- sodalite-type Ca4Al6O13(321): r2SCAN (remark: may be polar) surface energy 1.50 J/m²